Al2 Co1 Ni1 O6 in #146
functional: DFT (PBEsol)
largest single-site spin moment (m_max): 0.873 μ_B
alloy formation enthalpy from the R-3 parent compounds CoAlO3 and NiAlO3: -2.402 meV/atom